Computed values

HSE06 predicts that interstitial iridium ($\mathrm{Ir_{i}}$) in silicon-I (charge 0, spin 1/2, about Cs symmetry, nucleus: Si with 4 Si at 2.33 to 2.53 Å and 1 Ir at 2.38 Å, 4.69 Å from the atom with the most spin) (remark: the isotropic part lacks core polarization) has a ²⁹Si principal hyperfine coupling constant (smallest in magnitude) of 2.01 MHz, a ²⁹Si hyperfine parameter A$_{2}$ (principal values ordered by magnitude) of 3.10 MHz and a ²⁹Si HF tensor principal value A$_{ii}$ (largest in magnitude) of -47.2 MHz.